First-principles data

## rhombohedral Au-Cu compound Au₂Cu₃ (R3̄m)
DFT-HSE06 results
D(E) averaged from about 0.4 eV below to about 0.4 eV above E_F: 0.231 states/eV per atom

## orthorhombic Ti-Ta-Al compound TiTaAl₄ (Cmcm)
MS-PBEl results
D(E) averaged from about 0.4 eV below to about 0.4 eV above E_F: 0.422 states/eV per atom

## orthorhombic Ir-Cu-Zn compound IrCuZn₆ (Pmm2), substitutional Ni impurity at the Cu site (Ni(Cu)), substituted fraction x = 1/4
DFT-PBEsol results
D(E) averaged from about 0.4 eV below to about 0.4 eV above E_F: 0.300 states/eV per atom

## monoclinic tantalum niobium molybdenum carbide Ta₅Nb₂MoC₈ (C2/m), substitutional Bi impurity at the Ta site (Bi(Ta)) (site 1 of 4), substituted fraction x = 1/10
DFT-r2SCAN results
D(E) averaged from about 0.4 eV below to about 0.4 eV above E_F: 0.337 states/eV per atom